compound  space group  case  theory  remark  surface energy γ [J m-2]
CuPt-ordered InAlP2  R3m  (11-20) surface, 4.0 Å film  DFT-PBEsol  -  0.7
(11-20) NaBiSe2 surface  R3m  thickness t = 7.4 Å  DFT-PBEsol  -  0.2
(001) orthorhombic strontium tin oxide surface  Pnma  thickness t = 11.6 Å  rSCAN  doubtful: it includes the strain energy of another functional's geometry  1.4
(11-20) CoNiCu surface  P3m1  thickness t = 4.9 Å  DFT-PBEsol  -  2.5
GaSb  I-4m2  (100) surface, 8.2 Å film  DFT-r2SCAN  -  0.5
(100) TiVO4 surface  Pmn21  thickness t = 7.4 Å  PET-OMat-S (machine-learned potential)  -  0.4
CsNaAu2  P4/mmm  (110) surface, 5.6 Å film  DFT-PBEsol  doubtful: it includes the strain energy of another functional's geometry  0.3
(001) NiAl2 surface  Immm  thickness t = 8.0 Å  DFT (LDA)  -  1.8